Computed values

Al(C2H5)2(dmap)* → Al(C2H5)2* + dmap* on the Al-terminated NiAl(100) surface, dmap: 1-dimethylamino-2-propoxide
functional: harmonic transition-state theory on r2SCAN+rVV10//rev-vdW-DF2
remark: the same calculation in rev-vdW-DF2 missed its lab check on barriers
log10(k_1/s⁻¹), forward step, T = 200 °C: 8.5
log10(k_1/s⁻¹), forward step, T = 300 °C: 9.4
log10(k_1/s⁻¹), forward step, T = 400 °C: 10.0
log10 of the backward rate constant in site⁻¹ s⁻¹ at 300 °C and unit coverages: 5.9
log10 of the reactive sticking coefficient at 300 °C: 0.0

amorphous Ga2O3, O atom (bonded to 3 Ga; 2.62 Å from the defect) at an O vacancy (charge 0; the missing O was bonded to 3 Ga; nearest metals Ga at 1.4 Å, Ga at 1.5 Å, Ga at 2.3 Å, Ga at 3.3 Å and Ga at 3.3 Å)
functional: r²SCAN
remark: such values missed their lab check; a learned potential made the glass
¹⁷O C_Q: 5.40 MHz
quadrupolar asymmetry: 0.38